We ran r²SCAN on Co3H2 (space group No. 163) and found that its largest site-resolved magnetic moment is 1.65 μB, its μ_0M_s is 1.61 T, its unsigned degree of spin polarisation at E_F is 76 % and its energy change from FM to the most stable non-FM ordering is 93 meV per magnetic atom.

When CoMnO4 (space group No. 109) is calculated with r²SCAN, the largest site-resolved magnetic moment is 2.32 μB, the μ_0M_s is 0.22 T and the energy change from FM to the most stable non-FM ordering is -10 meV per magnetic atom.

When MnSc2HfSe6 (space group No. 148) is calculated with r²SCAN+rVV10, the largest site-resolved magnetic moment is 4.34 μB, the μ_0M_s is 0.00 T and the energy change from FM to the most stable non-FM ordering is -20 meV per magnetic atom.

When V2MoO5 (space group No. 15) is calculated with r²SCAN+U, the largest site-resolved magnetic moment is 1.43 μB, the μ_0M_s is 0.00 T and the energy change from FM to the most stable non-FM ordering is -2 meV per magnetic atom.

We ran r²SCAN on Ru2CuSn (space group Pma2) (remark: the magnetic order is undecided) and found that its largest site-resolved magnetic moment is 0.27 μB, its μ_0M_s is 0.01 T, its unsigned degree of spin polarisation at E_F is 0.00 % and its energy change from FM to the most stable non-FM ordering is 1 meV per magnetic atom.

When Gd2CuO4 (space group No. 139) is calculated with r²SCAN+U, the largest site-resolved magnetic moment is 6.85 μB, the μ_0M_s is 0.00 T and the energy change from FM to the most stable non-FM ordering is -59 meV per magnetic atom.

We ran r²SCAN on Cr5Co3P4 (space group No. 6) and found that its largest site-resolved magnetic moment is 2.80 μB, its μ_0M_s is 0.00 T, its unsigned degree of spin polarisation at E_F is 0.00 % and its energy change from FM to the most stable non-FM ordering is -155 meV per magnetic atom.

When Cr3WO6 (space group No. 146) is calculated with r²SCAN+U, the largest site-resolved magnetic moment is 2.50 μB, the μ_0M_s is 0.00 T and the energy change from FM to the most stable non-FM ordering is -110 meV per magnetic atom.

We ran r²SCAN on YNiRuIrPdZn (space group No. 6) (remark: the magnetic order is undecided) and found that its largest site-resolved magnetic moment is 0.73 μB, its μ_0M_s is 0.00 T, its unsigned degree of spin polarisation at E_F is 0.00 % and its energy change from FM to the most stable non-FM ordering is -3 meV per magnetic atom.

When NiFeO(PO4) (space group No. 62) is calculated with r²SCAN+U, the largest site-resolved magnetic moment is 3.90 μB, the μ_0M_s is 0.00 T and the energy change from FM to the most stable non-FM ordering is -69 meV per magnetic atom.

When LaCo2As3 (space group Cmcm) is calculated with r²SCAN+rVV10 (remark: the magnetic order is undecided), the largest site-resolved magnetic moment is 0.97 μB, the μ_0M_s is 0.19 T, the unsigned degree of spin polarisation at E_F is 34 % and the energy change from FM to the most stable non-FM ordering is 0.0 meV per magnetic atom.

We ran r²SCAN+U+rVV10 on MnInO(AsO4) (space group Pnnm) and found that its largest site-resolved magnetic moment is 4.00 μB, its μ_0M_s is 0.00 T and its energy change from FM to the most stable non-FM ordering is -5 meV per magnetic atom.